Simulation summary

r²SCAN gives Nd2Rh3Al9(110) surface in Cmcm a surface energy γ of 1.7 J m⁻².
r²SCAN gives Sr3Zn2As4(20-1) surface in C2/m a surface energy γ of 0.6 J m⁻².
r²SCAN gives the (105) surface of Cu4TiTe4 in I-42m a surface energy γ of 0.5 J m⁻².
r²SCAN predicts that Ba3IrO7(110) surface in P4/mbm (remark: perhaps lowered by a distortion) has a surface energy γ of 0.6 J m⁻².
r²SCAN predicts that the (221) surface of Ta2Au in P42/mnm has a surface energy γ of 2.4 J m⁻².
r²SCAN gives the (013) surface of BaPdGa in Pnma a surface energy γ of 0.6 J m⁻².
r²SCAN predicts that Nb5GaC2(015) surface in Immm has a surface energy γ of 2.3 J m⁻².
r²SCAN+rVV10 gives K2ThS3(021) surface in C2/m a surface energy γ of 0.6 J m⁻².